{"compound": "vacancy-ordered double perovskite rubidium hexachlorostannate", "space_group": "Fm-3m", "system": "substitutional Sr impurity at the Rb site, 1/8 substitution", "method": "PBEsol+D3(BJ)", "remark": "doubtful: it includes the strain energy of another functional's geometry", "substitution energy [eV]": -1.0}
{"compound": "SrPtAu11", "space_group": "P-1", "system": "neutral Au vacancy defect (site 2 of 7), 26-atom supercell", "method": "vdW-DF3-opt1", "density of states within about 0.4 eV of the Fermi level [states/eV per atom]": 0.334}
{"compound": "SrNiSn3", "space_group": "I4mm", "system": "Zr substituting for Sr, 1 in 5", "method": "PET-OMAD-S (machine-learned potential)", "substitution energy [eV]": 2.2}
{"compound": "MnFe7", "space_group": "Cmmm", "method": "SevenNet-l3i5 (machine-learned potential)", "lowest optical phonon at the zone centre (negative if imaginary) [cm⁻¹]": -27.21}